{"formula": "α-cristobalite SiO2(101) with 4.9 single silanols per nm²", "case": "Sn atom (in C4H13N2Sn; bonded to H and 2 N, and to O of the surface) of the adsorbed product of the step O-Sn(NMe2)3* → O-SnH(NMe2)2* + MeN=CH2 (earlier: Sn(NMe2)4 binds at O-H and loses NMe2 as HNMe2), coverage 0.61 per nm²", "xc": "r2SCAN ΔSCF on r2SCAN+rVV10 geometries", "remark": "its lab check passed, but had no case like this; its calibration, in a metal, may not carry over; the product may have lower forms", "Sn 3d5/2 core ionization energy (relative to the vacuum level of the surface with no adsorbate, calibrated using one experimental peak) [eV]": 493.14}
{"formula": "bare Cu(111)", "case": "Sn atom (in ClSn; bonded to Cl, and to 3 Cu of the surface) of reacted SnCl4 (split into Cl2Sn (on Cu) and 2 × Cl (on Cu)), coverage 1.14 per nm²", "xc": "r2SCAN ΔSCF on r2SCAN+rVV10 geometries", "remark": "its lab check passed, but had no case like this; its calibration, in a metal, may not carry over; other products may be lower", "tin 3d5/2 electron binding energy below the Fermi level after calibration against a single experimental peak [eV]": 485.66}
{"formula": "hydroxylated rutile SnO2(110), with 4.7 terminal OH and 4.7 bridging OH per nm²", "case": "surface Sn atom (bonded to 6 O; 2.0 Å below the surface's top heavy atom; one of 12 alike)", "xc": "r2SCAN ΔSCF on r2SCAN+rVV10 geometries", "remark": "its lab check passed, but had no case like this; its calibration, in a metal, may not carry over", "Sn 3d5/2 core ionization energy (vacuum-level reference, calibrated using one measured peak) [eV]": 492.19}
{"formula": "Si(100)-(2×1) with the dangling bond of every dimer atom saturated by one Cl", "case": "Sn atom (in C4H12N2Sn; bonded to 2 N, and to 2 Cl of the surface) of reacted Sn(NMe2)4 (split into C4H12Cl2N2Sn (with Cl2 from the slab, with no bond to the surface) and 2 × C2H6N (on Si)), coverage 0.85 per nm²", "xc": "r2SCAN ΔSCF on r2SCAN+rVV10 geometries", "remark": "its lab check passed, but had no case like this; its calibration, in a metal, may not carry over; other products may be lower; less sure, as electrons probably drifted into a level that the hole pulls down", "Sn 3d5/2 core ionization energy (relative to the vacuum level of the surface with no adsorbate, calibrated using one experimental peak) [eV]": 492.19}